Computed values

Within r2SCAN, PdIn in Pm-3m, no. 221 (+3.6% biaxial strain in the (110) plane, other dimensions held) is found to have an average DOS within approximately ±0.2 eV of the Fermi level of 0.366 states/eV per atom, a mean Fermi velocity ⟨v<sub>F</sub>⟩ of 9.866 10⁵ m/s, a strain energy per atom of 36.00 meV per atom and a ⟨σ<sub>∥</sub>⟩ (tension positive) of 8.301 GPa.
Lu<sub>3</sub>PdNi<sub>2</sub> in P4/mmm, no. 123 (+2% biaxial strain in the (100) plane, other dimensions held) was studied in HSE06, where its average DOS within approximately ±0.2 eV of the Fermi level equals 0.496 states/eV per atom, its strain energy per atom equals 10.88 meV per atom and its ⟨σ<sub>∥</sub>⟩ (tension positive) equals 4.507 GPa.
Within PBEsol, ZrCoZn5 in P4/mmm (-0.8% biaxial strain in the (001) plane) is found to have an average DOS within approximately ±0.2 eV of the Fermi level of 0.706 states/eV per atom, a strain energy per atom of 0.502 meV per atom and a ⟨σ<sub>∥</sub>⟩ (tension positive) of -0.548 GPa.
Within MS-PBEl, tantalum disulphide in P4<sub>2</sub>/mnm, no. 136 is found to have an average DOS within approximately ±0.2 eV of the Fermi level of 0.447 states/eV per atom.
Within PBEsol, indium monobismuthide in P4/nmm, no. 129 (-2.4% biaxial strain in the (100) plane) (remark: doubtful) is found to have an average DOS within approximately ±0.2 eV of the Fermi level of 0.326 states/eV per atom, a mean Fermi velocity ⟨v<sub>F</sub>⟩ of 6.473 10⁵ m/s and a strain energy per atom of 5.555 meV per atom.
Mg<sub>2</sub>TiPb in P4/mmm, no. 123 was studied in PBEsol, where its average DOS within approximately ±0.2 eV of the Fermi level equals 0.667 states/eV per atom, its mean Fermi velocity ⟨v<sub>F</sub>⟩ equals 3.689 10⁵ m/s, its Hill shear modulus equals 43.75 GPa, its Young's modulus E in the Hill approximation equals 107.6 GPa, its elastic constant C<sub>11</sub> equals 115.8 GPa and its elastic constant C<sub>12</sub> equals 54.17 GPa.
D019 WIr<sub>3</sub> in P6<sub>3</sub>/mmc, no. 194 was studied in LDA, where its average DOS within approximately ±0.2 eV of the Fermi level equals 0.539 states/eV per atom.
Within LDA, WAlO<sub>4</sub> in Cmmm, no. 65 is found to have an average DOS within approximately ±0.2 eV of the Fermi level of 0.218 states/eV per atom.
ordered BaIn<sub>2.5</sub>Al<sub>1.5</sub> in P-4m2, no. 115 (at 1.5 GPa) was studied in LDA (remark: doubtful), where its average DOS within approximately ±0.2 eV of the Fermi level equals 0.279 states/eV per atom.
Within HSE06, AuGe<sub>4</sub>P<sub>2</sub> in C2/m, no. 12 is found to have an average DOS within approximately ±0.2 eV of the Fermi level of 0.230 states/eV per atom.
Pd2CuGa in P4/mmm (+0.8% biaxial strain in the (001) plane) was studied in LDA, where its average DOS within approximately ±0.2 eV of the Fermi level equals 0.192 states/eV per atom and its mean Fermi velocity ⟨v<sub>F</sub>⟩ equals 6.202 10⁵ m/s.
Ti2VNi3 in R-3m (+2% uniaxial strain along [1-100], other dimensions held) was studied in PBEsol, where its average DOS within approximately ±0.2 eV of the Fermi level equals 1.377 states/eV per atom, its strain energy per atom equals 4.873 meV per atom and its uniaxial stress σ (positive in tension) equals 5.985 GPa.
Au2SnSb in P-6m2 was studied in AM05, where its average DOS within approximately ±0.2 eV of the Fermi level equals 0.418 states/eV per atom.
TiTaNiSi<sub>5</sub> in P4/mmm, no. 123 was studied in WC, where its average DOS within approximately ±0.2 eV of the Fermi level equals 0.605 states/eV per atom.
CaMgSn<sub>2</sub>Al in I-4m2, no. 119 (on the lattice of CaMgGa2Al) was studied in HSE06, where its average DOS within approximately ±0.2 eV of the Fermi level equals 0.325 states/eV per atom.
Within MVS, Sc<sub>2</sub>FeAlC in P4/mmm, no. 123 (at 9 GPa) is found to have an average DOS within approximately ±0.2 eV of the Fermi level of 0.465 states/eV per atom.